Calculated properties

crystal & symmetry & functional & compression modulus [GPa] \\
\hline
MoRu & P-6m2, no. 187 & PBEsol & 304 \\